Computed values

Q: What does rev-vdW-DF2 give for Tl₂TeS₄ [C2/m] (remark: without LO-TO splitting)?
A: The highest optical phonon frequency at Γ is 293 1/cm.

Q: What does HSE06+D3 give for HgF [I4/mmm] (at p = 0.5 GPa) (remark: without LO-TO splitting)?
A: The highest optical phonon frequency at Γ is 356 1/cm.

Q: What does SevenNet-l3i5 (machine-learned potential) give for CuFe₂Zr₃ [P4/mmm] (remark: without LO-TO splitting)?
A: The highest optical phonon frequency at Γ is 205 1/cm.

Q: What does PET-OMAD-S (machine-learned potential) give for Al₆GaP₆Sb [R3m] (remark: without LO-TO splitting)?
A: The highest optical phonon frequency at Γ is 459 1/cm.